Computed values

Formula  Symmetry  System  Functional  Remark  Result  lab value
ilmenite cadmium metastannate  -  [0001] axis strained uniaxially by +1.6%  HSE06@PBE  -  calculated band gap 2.67 eV  unstrained CdSnO3 (ilmenite, R-3): band gap 3.07 eV
SnHf₃S₈  -  atomically thin sheet  PBEsol  -  electron affinity 6.41 eV  -
GaAg₆Sb  Pmm2, No. 25  -  r2SCAN  doubtful: it includes the strain energy of another functional's geometry  formation energy 0.04 eV per atom  -
anatase titanium(IV) oxide  I4₁/amd, No. 141  [001] axis strained uniaxially by +2.4%  GFN1-xTB (tight binding)  -  lowest optical phonon at the zone centre (negative if imaginary) -109.0 cm⁻¹  -
antifluorite disodium selenide  -  -  LDA  -  calculated band gap 1.97 eV  -
Zn2InAl3O8  Cm  -  SevenNet-0 (machine-learned potential)  -  formation energy -2.29 eV per atom  -
HfSi₂O₆  C222, No. 21  under +1.2% shear between [100] and [001]  PBEsol  -  calculated band gap 4.95 eV  -
bismuth(I) iodide  Pm3̄m, No. 221  -  SCAN  doubtful: it includes the strain energy of another functional's geometry  formation energy 0.27 eV per atom  BiI (C2/m): formation enthalpy -13.33 kcal/mol (298 K)
NbBiC₂  P6₃mc, No. 186  -  PBE+D3(BJ)  doubtful  lattice constant c 14.18 Å  -
cobalt monoselenide  P6₃/mmc, No. 194  P = 2 GPa  PBEsol  -  lowest optical phonon at the zone centre (negative if imaginary) 104.8 cm⁻¹  -
Sr2RuNbO6  P4/mmm  at 4.5 GPa  PBEsol  -  lattice constant a 5.550 Å; lattice constant c 3.943 Å; density 6.359 g/cm³; mean distance to the nearest neighbour 2.117 Å; shortest distance from Sr to its first shell of neighbours 2.775 Å; longest distance from Sr to its first shell of neighbours 2.782 Å  -
HgZn₂SeTe₂  P3m1, No. 156  -  HSEsol  -  calculated band gap 0.53 eV  -